DFT results

TaSiGe [P3112], -2.4% uniaxial strain along [0001], other dimensions held / HSE03 / calculated bandgap energy 0.0 eV; vs experimental value: unstrained TaSiGe (phase not stated): band gap = 0 eV (metallic, no gap)
Pt4Rh2NiAl7 [C2/m] / GGA-PBEsol / formation energy -0.9 eV per atom
MgFeSn2O6 [R3] / optB86b-vdW / DOS near E_F (about ±0.2 eV) 0.510 states/eV per atom / spin polarisation in the vicinity of the Fermi level -97.40 % / largest on-site spin moment 3.590 μB
Ba2ZrS2Te2 [I4/mmm], -1.5% uniaxial strain along [001] / HSE06 / calculated E_g^dir 0.577 eV / strain-induced change in total energy 1.597 meV atom⁻¹ / stress along the uniaxial loading direction (positive for tension) -1.169 GPa
Ti2Ni4ZnAl [P-3m1], -3.6% uniaxial deformation along [1-100] / HSE06 / mean atomic volume 13 Å3/atom
V2CSb [P63/mmc] / AM05 / mean atomic volume 13 Å3/atom
PtNiF2 [R-3m] / r²SCAN+rVV10 / formation energy -1.2 eV per atom
Ga5Al2As5Sb2 [R3m], +1.5% uniaxial deformation along [0001] / HSE06 / calculated E_g^dir 0.321 eV
Ag2CuAl5 [Cmmm], under biaxial strain of -1.5% in the (010) plane / PET-MAD-S 1.6 (machine-learned potential) / mean atomic volume 15 Å3/atom
HfTaSnS6 [Cm], lattice parameters set to HfVSnS6 values / r²SCAN+D3(BJ) / DOS near E_F (about ±0.2 eV) 0.223 states/eV per atom
CuZr [Pm-3m], +3% uniaxial strain along [111] / MACE-MPA-0 (machine-learned potential) / lowest optical-branch frequency at the BZ center (negative for an imaginary mode) 111.3 cm-1
Ag6Cu3AlIn2 [C2/m] / PET-OMat-S (machine-learned potential) / formation energy 0.0 eV per atom